Simulation summary

## Sc5Zn2Ga5 in Immm
r2SCAN meta-GGA results
states at the Fermi level: 0.39 per eV per atom